At the DFT-HSE06 level, a complex of a C-on-Si antisite defect and vanadium incorporated on the Si sublattice in 4H-SiC (4H polytype, charge -1, spin 1, on the quasi-cubic site of Si and the quasi-cubic site of Si, about C1 symmetry, nucleus: Si with 4 C at 1.83 to 1.90 Å, 3.11 Å from the atom with the most spin) (remark: the isotropic part lacks core polarization) shows an isotropic ²⁹Si hyperfine coupling a of -15.3 MHz and an axial ²⁹Si hyperfine coupling b (A∥ = a + 2b) of -0.87 MHz. According to DD-PBE0 on HSE06 geometries, Pt on Si's site next to Sn on Si's site in diamond cubic Si (Fd-3m) (charge -1, spin 1/2, about C1 symmetry, nucleus: Si with 1 Pt at 2.31 Å and 3 Si at 2.33 to 2.37 Å, 2.31 Å from the atom with the most spin) (remark: sensitive to the k-mesh; rough, as it's sensitive to the k-mesh; the isotropic part lacks core polarization) has an isotropic ²⁹Si hyperfine coupling a of -96.0 MHz and an axial ²⁹Si hyperfine coupling b (A∥ = a + 2b) of -16.8 MHz.